3-hexyne adsorbed on H-terminated Si(100)-(2×1), one H per surface dimer atom (1.18 nm² surface unit cell) was studied in ωB97M-V//r2SCAN+rVV10 (remark: not checked against measurements), where its energy of molecular adsorption, with negative values meaning bound equals -0.45 eV.

Within r2SCAN+rVV10, a free-standing (111) film of 8 cation layers cut from polar orthorhombic (Pca21) Hf0.5Zr0.5O2 (polar axis c, Hf and Zr in alternate planes, with 1 × (F⁻ added on the positive face and O replaced by F on the negative face) per 45 Å² cell) (remark: not checked against measurements) is found to have an effective coordination number in cation layer 1, counted from the positively polarized surface of 5.8, an effective coordination number in cation layer 2, counted from the positively polarized surface of 6.7, an effective coordination number in cation layer 3, counted from the positively polarized surface of 6.8, an effective coordination number in cation layer 4, counted from the positively polarized surface of 6.8, an effective coordination number in cation layer 5, counted from the positively polarized surface of 6.8 and an effective coordination number in cation layer 6, counted from the positively polarized surface of 6.8.

the dissociation of adsorbed CCHCHCHCHCC into adsorbed CCHCHCCHCC and H on Ru(10-15) was studied in harmonic transition-state theory on optB88-vdW//rev-vdW-DF2 (remark: the same calculation in rev-vdW-DF2 missed its lab check on barriers), where its log10(k1/s⁻¹), forward step, T = 200 °C equals 7.7, its log10(k1/s⁻¹), forward step, T = 300 °C equals 8.8, its log10(k1/s⁻¹), forward step, T = 400 °C equals 9.5 and its log10 of the backward rate constant in site⁻¹ s⁻¹ at 300 °C and unit coverages equals 4.5.

Mo(NH)(CO) adsorbed on the Mo/N-terminated (001) surface of β-Mo2N was studied in rev-vdW-DF2, where its C-O bond length of the adsorbed species equals 1.25 Å, its Mo-N bond length of the adsorbed species equals 2.11 Å and its N-H bond length of the adsorbed species equals 1.02 Å.

Within DD-RSH-CAM, C on S's site in wurtzite CdS (space group P63mc) is found to have a shortest C–Cd separation, defect charge -1 of 2.20 Å, an off-centre displacement of the C atom at charge -1 of 0.03 Å, a shortest C–Cd separation, defect charge -2 of 2.14 Å and an off-centre displacement of the C atom at charge -2 of 0.02 Å.

Within transition-state theory on ωB97M-V//r2SCAN+rVV10, the reaction [C2H3O2]* + MoCp2H2 → H* + [C2H3O2]MoH(C5H5)2* (MoCp2H2 = bis(cyclopentadienyl)dihydridomolybdenum) at a full inhibitor layer of acetic acid (bound by AcOH + OH* → C2H3O2* + H2O; 5.4 per nm²) on a-Al2O3 slab with 7.2 surface OH per nm² (lateral cell area 1.11 nm², under 10 Pa of gas) (remark: not checked against measurements; a higher saddle may lie on the way; an unconfirmed saddle; one patch of a glass that a learned potential made; other bonds change too; the product can fall back, so it assumes a further step that takes 1 s; the reference layer relaxed to a lower form; the slab has a lower form; with estimated vibrations) is found to have a log10(r_net / s⁻¹) per site at 150 °C, competing reactions neglected of -31.9, a log10(r_net / s⁻¹) per site at 250 °C, competing reactions neglected of -26.0 and a log10(r_net / s⁻¹) per site at 350 °C, competing reactions neglected of -23.1.

the Σ5 (001) twist grain boundary in bcc Mo was studied in LAK + Landauer transport (remark: the same calculation in r2SCAN missed its lab check), where its specific resistance equals 1.19 fΩ m², its 1 − T̄ (T̄ = mean electron transmission probability) equals 58.6 % and its Landauer conductance per unit area equals 0.4942 ×10¹⁵ S/m².

Within LAK on r2SCAN geometries, an In atom (bonded to 5 O; 2.76 Å from the defect) at interstitial H (charge +1; as a hydroxyl; nearest metals Zn at 2.2 Å, Zn at 2.5 Å, In at 2.6 Å, In at 2.8 Å and In at 2.8 Å) in amorphous In-Ga-Zn-O (In:Ga:Zn = 1:1:2) (remark: such values missed their lab check, which had only other elements; a learned potential made the glass) is found to have a C_Q(¹¹⁵In) of -214 MHz.

an originally pristine β-phase Si3N4(10-10) surface that has adsorbed 4.5 HF per square nanometer (surface unit cell of 1.32 nm²) was studied in r2SCAN+rVV10 (remark: a rebuilt layer, which a real surface needn't reach), where its mean Bader charge before modification of surface N bonded to 1 H of the added atoms equals -2.28 e, its mean atoms-in-molecules (AIM) Bader charge after the modification for surface N having 1 added H in its coordination shell equals -2.00 e, its initial mean bond distance to back-bonded Si neighbours, intact bonds, for surface N that takes up 1 added H equals 1.614 Å and its ⟨d(N–Si)⟩ of the intact back bonds after modification for surface N bonded to 1 of the added H atoms equals 1.706 Å.

Within PBEsol on r2SCAN geometries, the model's 36 O atoms bonded to four Hf in the amorphous HfO2 in a stack of TaN(001)/a-HfO2/TaN(001) stack (remark: atoms' shifts narrowly missed their lab check; one small model of the interface; the shift's zero is unsure by a few tenths of an eV) is found to have an average initial-state O 1s chemical shift referenced to the mean peak position in amorphous HfO2 between 3 and 5.5 Å from the metal of 0.18 eV, a lower end of the range of initial-state O 1s XPS shifts relative to the mean line 3 to 5.5 Å away from the metal in amorphous HfO2 of -0.25 eV and a maximum O 1s initial-state CLS with respect to the average line position 3–5.5 Å from the metal in a-HfO2 of 0.62 eV.

the elementary step Ir(C2H4)* → Ir* + C2H4* on the Al/Ir-terminated IrAl(110) slab was studied in optB88-vdW//rev-vdW-DF2 (remark: this method puts whole depositions too far uphill), where its reaction energy E_rxn, non-interacting separate adsorbates equals 0.43 eV.

Within r2SCAN+rVV10, the reaction HfCl4 → HfCl3* + Cl* (dissociative adsorption) on monolayer h-BN (1.35 nm² cell) (remark: the saddle may be that of another motion) is found to have a calculated gap between the highest occupied and lowest unoccupied levels of the thin slab at the transition state (surface states included) of 2.47 eV.

free-electron attachment to gas-phase Ru(NH2) producing the atomic ruthenium anion and neutral NH2 was studied in PBE0-D3(BJ)//ωB97X-D3(BJ) (remark: not checked against measurements; an atom's spin-orbit lowering may be too small), where its Eth (thermochemical, 0 K) equals 1.85 eV.

Within HSE06, Li on C's site in C (space group Fd-3m) (with the pure elements as reservoirs) (remark: not checked against measurements) is found to have a formation energy (EF = Eg/2) of 8.38 eV, an equilibrium charge state for a mid-gap Fermi level of -1 e, an E_form at the VBM (q = +1) of 7.72 eV, an E_form at the VBM (q = 0) of 8.64 eV, an E_form at the VBM (q = -1) of 11.03 eV and an E_form at the VBM (q = -2) of 14.33 eV.

the gas-phase reaction Si(OtBu)4 + HF → SiF(OtBu)3 + tBuOH was studied in ωB97M-V//PBE0-D3(BJ) (remark: not checked against measurements; the barrier from the reactants' complex may be much higher), where its one-step enthalpic barrier at 298 K, measured from the isolated reactants equals 74.2 kJ mol⁻¹, its activation Gibbs energy ΔG‡ at 298 K and 1 bar for a single step, with separated reactants as the zero of energy equals 118 kJ mol⁻¹, its activation Gibbs energy ΔG‡ at 500 K and 1 bar for a single step, with separated reactants as the zero of energy equals 148 kJ mol⁻¹ and its activation Gibbs energy ΔG‡ at 700 K and 1 bar for a single step, with separated reactants as the zero of energy equals 178 kJ mol⁻¹.

S substituting for Si at the coincidence interface of C54 TiSi2(001) with bcc Ta(110) (substituting for Si 3.2 Å from the interface plane, one solute atom per 1.18 nm², matched at 6:15 surface cells, rotated by 10.7°, Ta strained by 1.6% and 0.2%, with a the shortest axis and c the longest) was studied in r2SCAN (remark: not checked against measurements; an idealized interface, with no sites tried inside the Ta), where its solute binding energy relative to a substitutional site in bulk TiSi2, negative if bound equals -0.53 eV.

Al on Zn's site next to Mg on Zn's site in InGaZnO4 (space group P2/m) (Ga and Zn ordered in rows, charge +1) was studied in r2SCAN (remark: such values missed their lab check, which had only other elements), where its gallium 2p initial-state core-level shift (CLS) in binding energy with respect to the pristine crystal, for the one atom with the lower value among 2 inequivalent types 2.8 Å from the center of the defect equals 0.39 eV, its Ga 2p BE(defective) − BE(pristine), initial state only, single atom, higher-valued of 2 kinds of site at 2.8 Å from the defect centre equals 0.57 eV, its zinc 2p initial-state core-level shift (CLS) in binding energy with respect to the pristine crystal, for the one atom with the lower value among 2 inequivalent types 3.6 Å from the center of the defect equals 0.37 eV, its Zn 2p BE(defective) − BE(pristine), initial state only, single atom, higher-valued of 2 kinds of site at 3.6 Å from the defect centre equals 0.48 eV, its initial-state ΔBE(Ga 2p) w.r.t. perfect crystal (one atom at r = 4.3 Å from defect center, 3rd highest value of 3 site types at this r) equals 0.30 eV and its initial-state Ga 2p core-level shift (ΔBE) from pristine bulk for one atom in the shell 4.3 Å from the defect center, ranked 2nd of the shell's 3 site classes by decreasing value equals 0.37 eV.

Within r2SCAN+rVV10, polar orthorhombic HfO2 (space group Pca2_1) with 6.25% of the cations replaced by Al and 3.12% of the anions replaced by F (zero stress, single Hf30Al2O62F2 SQS, lowest-energy unconstrained switching path found, 32 f.u. reversed) (remark: not checked against measurements) is found to have a polarization switching barrier of 63.2 meV per formula unit.

H2 adsorbed on a full inhibitor layer of iodoethane (bound by EtI → C2H5* + I*; 2.7 per nm²) on bare Cu(111) (1.48 nm² cell) was studied in optB88-vdW//r2SCAN+rVV10 (remark: r2SCAN+rVV10 missed its lab check on layers' densities and losses), where its energy of molecular adsorption, with negative values meaning bound equals -0.06 eV.

Within LDA, perovskite-type KTaO3 ((001) layer biaxially strained by -1%, P4mm space group, pseudocubic a axis no longer than b) (remark: the same calculation in PBEsol on the r2SCAN+rVV10 structure missed its lab check) is found to have an optical dielectric constant along the a axis of 5.43, an optical dielectric constant along the b axis of 5.43 and an electronic (ion-clamped) permittivity along c of 5.43.

Within rev-vdW-DF2, SiBr/C54-TiSi2(111) (Si-terminated) is found to have a Bader charge on the adsorbate (net) of -0.38 e, an adsorption-induced work function change at a coverage of one adsorbate per 1.36 nm² of 0.10 eV and a highest-frequency harmonic mode of the adsorbate of 432 cm⁻¹.

Within HISS, extra H atom at an interstitial site near the amorphous Al2O3/amorphous In3GaZn2O8 interface (on the a-Al2O3 side, 3.2 Å from interface 1, bonds: 1 O at charge +1, 2 Al and 1 Zn at charge -1) (remark: one site in one model; one charge is only metastable; its depth differs with its charge; the same calculation in HSE06 missed its lab check) is found to have a defect level (+1/-1) above EV of a-In3GaZn2O8 of 4.41 eV.

layered hexagonal (held flat) ZnO with Ca on 8.33% of the cation sites (stress-free, one quasi-random Zn44Ca4O48 cell) was studied in LDA (remark: not checked against measurements), where its a-axis lattice constant equals 3.414 Å and its lattice parameter c equals 4.437 Å.

Within r2SCAN+rVV10, an M-phase (P21/c) ZrO2 (-111) film with 6 layers of metal ions and vacuum on both sides (bare, doped with 2 N for O and 1 O vacancy per 44 Å² cell, dopants in the middle layers) (remark: not checked against measurements) is found to have a mean number of cations bound to N of 4, an avg. bond length (N) of 2.145 Å, an average Bader charge of N of -1.69 e, a shortest distance from O vacancy to N of 2.24 Å, a shortest N–N distance of 3.71 Å and a mean per-bond change in bond vector at large distances from the dopants of 0.04 Å.

An O atom (bonded to 2 In and 2 Zn; 3.00 Å from the defect) at an O vacancy (charge 0; the missing O was bonded to 3 In and 1 Ga; nearest metals Ga at 1.6 Å, In at 1.9 Å, In at 2.4 Å, In at 2.4 Å and Ga at 3.5 Å) in amorphous In-Ga-Zn oxide (In:Ga:Zn = 2:1:2) was studied in HSE06 on r2SCAN geometries (remark: such values missed their lab check; a learned potential made the glass), where its electric quadrupole coupling constant C_Q of the O-17 nucleus equals -1.89 MHz.

A Ga atom (neighbours O at 1.80, 1.81, 1.83 and 1.89 Å; nearest metal Zn at 3.00 Å; 4.66 Å from the defect) at an O vacancy holding one H (charge 0; as H on metal; the missing O was bonded to 3 Ga; nearest metals Ga at 1.6 Å, Ga at 2.1 Å, Ga at 2.1 Å, Zn at 3.4 Å and Ga at 3.5 Å) in non-crystalline Ga-Zn oxide of metal composition Ga:Zn = 2:1 was studied in r2SCAN (remark: not checked against measurements; a learned potential made the glass; this method's Ga and In couplings were 30 to 70% too small in two measured radicals; the isotropic part lacks core polarization; this form is never the stable one in HSE06), where its ⁶⁹Ga isotropic hyperfine coupling constant equals 57.9 MHz, its ⁶⁹Ga principal hyperfine coupling (smallest in magnitude) equals 54.0 MHz, its intermediate-magnitude ⁶⁹Ga A-tensor principal component equals 54.6 MHz and its principal ⁶⁹Ga HFCC (largest in magnitude) equals 65.1 MHz.

Within HSE06 ΔSCF on r2SCAN+rVV10 geometries, a surface O atom (bonded to 2 Ga, and to Mo of the adsorbate; 1.9 Å below the adsorbate-free surface's top heavy atom) beside the adsorbed product of the step O-H* + MoO2Cl2 → O-MoO2Cl* + HCl on hydroxylated β-Ga2O3(010), with 5.8 terminal OH and 5.8 bridging OH per nm² (coverage 0.73 per nm²) (remark: its lab check passed, but had no case like this; the product may have lower forms) is found to have a BE(O 1s) relative to E_vac of the surface prior to adsorption (single-line experimental calibration) of 536.33 eV and an O 1s BE shift from the substrate signal of 0.57 eV.

An O atom (bonded to 2 In and 2 Ga at 1.91 to 2.27 Å) in non-crystalline In-Ga oxide of metal composition In:Ga = 3:1 (defect-free, melt-quenched sample 1) was studied in r2SCAN (remark: such values missed their lab check; a learned potential made the glass), where its electric quadrupole coupling constant C_Q of the O-17 nucleus equals -2.16 MHz and its EFG asymmetry parameter η equals 0.52.

Within r2SCAN+rVV10, B-doped wurtzite Al0.75Sc0.25N with B on 2.08% of cation sites (stress-free, Al35Sc12BN48 SQS supercell, one configuration, monodomain) is found to have a clamped-ion term e33^(0) of -0.50 C/m², an internal-strain contribution to the piezoelectric constant e33 of 2.77 C/m² and a clamped-ion C33 of 391 GPa.

Trichloro(cyclopentadienyl)hafnium adsorbed on a full inhibitor layer of acetic acid (bound by AcOH + OH* → C2H3O2* + H2O; 3.4 per nm²), less one molecule per cell, on a-SiO2 slab with 4.1 surface OH per nm² (lateral cell area 1.45 nm², under 10 Pa of gas) was studied in transition-state theory on ωB97M-V//r2SCAN+rVV10 (remark: not checked against measurements; one patch of a glass that a learned potential made; the slab has a lower form; with estimated vibrations), where its log10 θeq of the intact molecule at 250 °C, neglecting reactions equals -4.3.

Within r2SCAN+rVV10, HfO2:Al (Pca2₁, Al on 12.5% of cation sites, 3.12% of O sites vacant for charge balance), dopants filling adjacent (010) cation planes in turn (Hf28Al4O62 cell at zero stress, coherent polarization reversal via the tetragonal structure) (remark: this method missed its lab check; the tetragonal structure is distorted; real films switch at far lower fields) is found to have an intrinsic coercive field from the maximum slope of the switching path, forward of 31.9 MV/cm and an Ec,int from the path's maximum slope, backward direction of 14.6 MV/cm.

Within HSE06-D3(BJ)//r2SCAN+rVV10, the etch step NF3(g) → F (on 1 Ti) + NF2 (on 1 Ti), where the NF2 is held only through its F, with no bond from its N to the surface (NF3 breaking its N-F bond) on SrTiO3(001) (tetragonal phase, TiO2 termination, no adsorbates) (surface unit cell of 1.21 nm²) (remark: not checked against measurements) is found to have an E_ads before reaction (negative = bound) of -0.41 eV.